First-principles data

crystal	symmetry	system	functional	remark	result
In4P2AsSb	P-4m2	(001)-plane biaxial strain: -1.5%	PBEsol	without LO-TO splitting	highest phonon wavenumber at q = 0 (without LO–TO splitting) 311 1/cm
InFeNAs	P3m1	-	LDA	-	average DOS within approximately ±0.2 eV of the Fermi level 0.477 states/eV per atom
Se5Te	C2	-	PBE+D3(BJ)	doubtful: the gap is so narrow that the bands may be inverted	electron band mass 0.06 mₑ
ordered Ba0.75Sr0.25Te	Pm-3m	+2% axial strain in the [110] direction	PBEsol	-	cell volume per atom 41 Å³/atom
WVN2	Pmm2	pressure: 10 GPa	PBEsol	-	unit-cell edge length a 2.727 angstrom; unit-cell edge length b 2.775 angstrom; lattice constant c 4.781 angstrom; crystal density 12.06 g/cm^3; average distance from each atom to its closest neighbor 2.088 angstrom; minimum distance from W to its nearest neighbors 2.108 angstrom
cubic perovskite YAlO3	Pm-3m	-	WC	-	direction-averaged hole mass mh (harmonic mean) 0.741 mₑ
CuKH3	Pm-3m	in the unit cell of KCrH3	LDA	-	lowest optical phonon frequency at Γ (imaginary shown as negative) 160.9 1/cm
magnesium germanium nitride (MgGeN2)	P3m1	-	PET-MAD-S 1.6 (machine-learned potential)	-	lowest optical phonon frequency at Γ (imaginary shown as negative) 172.1 1/cm
NiRu	R-3m	(0001)-plane biaxial strain: -1%	SevenNet-0 (machine-learned potential)	-	cell volume per atom 12 Å³/atom
VTaO5	C2/m	-	PBE	-	average distance from the V site to its 6 nearest neighbors 1.963 angstrom
antimony(III) sulfide (Sb2S3)	-	ultrathin sheet, uniaxial ε = +1.6% along the shortest lattice translation	PBE	-	average distance from each atom to its closest neighbor 2.716 angstrom; thickness between the outermost atoms 6.476 angstrom; minimum distance from S to its nearest neighbors 2.668 angstrom; largest S–ligand distance in the first coordination shell 2.914 angstrom; in-plane lateral strain -0.444 %
Si3C5	-	sheet	LDA	doubtful	electron affinity (EA) 4.5 eV
InAlSc6N8	P2/m	+1% axial strain in the [010] direction	PBE	-	strain energy per atom 1.149 meV atom⁻¹; axial stress under uniaxial loading (tensile positive) 3.386 GPa
Zr2Lu2O7 pyrochlore	-	-	r²SCAN+rVV10	-	cell volume per atom 13 Å³/atom
NiAs-type molybdenum mononitride	P6_3/mmc	-	LDA	-	average DOS within approximately ±0.2 eV of the Fermi level 0.454 states/eV per atom; Fermi-surface average of vF 7.123 10⁵ m/s
CuCoTiO4	Imma	-1.5% biaxial strain in the (001) plane	PET-OMAD-S (machine-learned potential)	-	strain energy per atom 3.109 meV atom⁻¹; direction-averaged in-plane stress σip (positive for tension) -3.371 GPa